First-principles data

DFT-HSE06 run on Ni5AgIn9 (P31m), point defect In_Ni^{×} (next to 8 In and 3 Ni), 30-atom cell, from the pure elements (remark: doubtful: it includes the strain energy of another functional's geometry) finished: E_form = 1.80 eV
MACE-MPA-0 (machine-learned potential) run on Sc3ZrO (Cm), neutral O vacancy (next to 5 Sc and 1 Zr), 30-atom cell, from the pure elements finished: E_form = 5.93 eV
DFT-PBEsol run on Ba2ThCu2Se5 (C2/m), point defect Th_i^{×}, 30-atom cell, from the pure elements finished: E_form = 3.32 eV
DFT-PBEsol run on ZrNb2Fe9 (R-3m), neutral Fe-on-Nb antisite, 36-atom cell, from the pure elements finished: E_form = 1.23 eV
PET-OMat-S (machine-learned potential) run on La5Zn2Te (I4/mcm), neutral Zn vacancy, 32-atom cell, from the pure elements finished: E_form = 1.22 eV
r2SCAN+rVV10 run on K4OBr2 (I4/mmm), neutral H interstitial, 35-atom cell, from the pure elements finished: E_form = 0.21 eV
DFT (LDA) run on TaWSSe3 (P-3m1), neutral Cu interstitial, 36-atom cell, from the pure elements (remark: doubtful: it includes the strain energy of another functional's geometry) finished: E_form = 0.44 eV
DFT-r2SCAN run on YZnRhGe2 (I-4m2), point defect V_Zn^{×}, 25-atom cell, from the pure elements finished: E_form = 0.54 eV
AM05 run on ordered In0.25Ga0.25Al0.5N (I-42m), point defect V_In^{×}, 40-atom cell, from the pure elements (remark: doubtful: it includes the strain energy of another functional's geometry) finished: E_form = 6.11 eV
DFT-PBEsol run on LaIr2Al3 (P6/mmm), point defect Al_Ir^{×}, 36-atom cell, from the pure elements finished: E_form = 1.15 eV
DFT-r2SCAN run on BaPt2CuGa4 (R-3m), neutral O interstitial, 32-atom cell, from the pure elements finished: E_form = -3.76 eV
PET-MAD-S 1.6 (machine-learned potential) run on Ta3Mo3Al2C4 (P-3m1), point defect V_Ta^{×} (3-fold site), 48-atom cell, from the pure elements finished: E_form = 3.19 eV
DFT (LDA) run on LiCu3TiTe4 (P-43m), point defect V_Te^{×}, 36-atom cell, from the pure elements (remark: doubtful: it includes the strain energy of another functional's geometry) finished: E_form = 3.88 eV
DFT-r2SCAN run on YSc6InN8 (P4/mmm), point defect V_Sc^{×} (site 3 of 3), 32-atom cell, from the pure elements finished: E_form = 9.86 eV
DFT-PBEsol run on Hf2PtS3Se3, point defect V_S^{×} (site 1 of 3) in a sheet, 27-atom cell, from the pure elements finished: E_form = 1.75 eV
r2SCAN+rVV10 run on Ta2RuFe3 (P63/mmc), point defect Ta_Ru^{×}, 36-atom cell, from the pure elements (remark: doubtful: it includes the strain energy of another functional's geometry) finished: E_form = 0.29 eV
r2SCAN+rVV10 run on ZrTiSnS6 (P3m1), neutral Ti vacancy, 36-atom cell, from the pure elements (remark: doubtful: it includes the strain energy of another functional's geometry) finished: E_form = 8.16 eV
r2SCAN+SOC run on Ta3W5C3N5 (Pm), point defect V_N^{×} (site 4 of 5), 32-atom cell, from the pure elements (remark: doubtful: it includes the strain energy of another functional's geometry) finished: E_form = 0.93 eV
r2SCAN+D3(BJ)-ATM run on FrRb2TaTe4 (I-42m), point defect V_Rb^{×}, 32-atom cell, from the pure elements finished: E_form = 3.24 eV
PET-OMat-S (machine-learned potential) run on CsRb2Ag3As2 (R-3m), point defect V_Rb^{×}, 32-atom cell, from the pure elements finished: E_form = 0.99 eV
SevenNet-0 (machine-learned potential) run on PdPtGe (P4/nmm), neutral He interstitial, 24-atom cell, from the pure elements finished: E_form = -0.16 eV
DFT-HSE06 run on Mg6CoSn2 (P-62m), point defect Sn_Mg^{×} (13-fold site), 27-atom cell, from the pure elements (remark: doubtful: it includes the strain energy of another functional's geometry) finished: E_form = -1.08 eV
DFT-PBEsol run on Ta13W3 (Amm2), point defect V_W^{×} (next to 7 Ta and 1 W), 32-atom cell, W-rich finished: E_form = 3.26 eV
rMS-RPBEl run on ordered Ge0.3125Si0.6875 (P3m1), point defect V_Ge^{×} (site 2 of 5), 64-atom cell, Si-rich (remark: doubtful: it includes the strain energy of another functional's geometry) finished: E_form = 2.75 eV